DFT results

PbBi (P4/mmm), -1% biaxial strain in the (110) plane | DFT (PBE) | ρ_calc: 10.74 g/cm³
Sn3ZrPtS7 (I4mm) | DFT (PBEsol) | ρ_calc: 5.255 g/cm³ | mean NN distance: 2.450 angstrom | a: 4.606 angstrom | c-axis lattice parameter: 25.82 angstrom | mean first-shell distance at the Sn site: 2.943 angstrom